compound  symmetry  case  functional  remark  result
HfSnPtSe6  R3, No. 146  -  r2SCAN+D3(BJ)  -  electron effective mass 1.22 electron masses
Y15ScSi16  Fmm2, No. 42  -  DFT (r2SCAN)  -  density of states within about 0.4 eV of the Fermi level 0.492 states/eV per atom
Pd3Ge4  R-3m  (11-20) surface, 7.9 Å film  DFT (r2SCAN)  -  mean distance to the nearest neighbour 2.474 Å; distance between the film's outermost nuclei 6.334 Å; shortest distance between two atoms 2.418 Å
Cu2NiAu3Ag3In6  R3  -  DFT (r2SCAN)  -  volume 19.4 Å³ per atom
LaIr3Pt2  P6/mmm, No. 191  neutral La vacancy, supercell size: 36 atoms, reference: pure elements  r2SCAN+SOC  doubtful: it includes the strain energy of another functional's geometry  formation energy 6.66 eV
SrAu8Ag3  Cm, No. 8  Zn substitutional on Ag (next to 3 Ag, 12 Au and 1 Sr), on 1 of 9 sublattice sites  AM05  -  density of states within about 0.4 eV of the Fermi level 0.256 states/eV per atom
LaCo4B4 (001) surface  P42/n, No. 86  3.8 Å thin film  DFT (r2SCAN)  -  mean distance to the nearest neighbour 1.971 Å; distance between the film's outermost nuclei 2.321 Å; shortest distance between two atoms 1.818 Å
Rh2Ni3  Immm, No. 71  -  DFT (PBEsol)  -  bulk modulus 220 GPa